Simulation summary

formula & symmetry & case & theory & result \\
\hline
Y2SbS & Pnma & face: (1 1 1) & r2SCAN & surface energy of the most stable (111) termination 0.88 J/m²; work function Φ of the (111) surface (lowest-energy termination) 3.79 eV \\
pyrochlore bismuth iridate & - & face: (1 1 1) & r²SCAN+rVV10 & surface energy of the most stable (111) termination 1.06 J/m² \\
C15 CaNi2 & Fd-3m & face: (1 1 1) & r2SCAN & surface energy of the most stable (111) termination 0.87 J/m²; work function Φ of the (111) surface (lowest-energy termination) 2.92 eV \\
lanthanum stannate pyrochlore & - & face: (1 1 1) & r2SCAN & surface energy of the most stable (111) termination 1.30 J/m² \\